Computed values

## SbSiTe3 (R-3, #148)
r²SCAN+rVV10 results
phonon cutoff frequency: 498 1/cm
DOS-weighted average phonon frequency ω_av: 139 1/cm
Debye temperature Θ_D based on the mean phonon frequency ⟨ω⟩: 266 K
width of the largest phonon bandgap: 144 1/cm
ZPE: 25.8 meV/atom
c_V(298 K): 0.221 kJ/(kg K)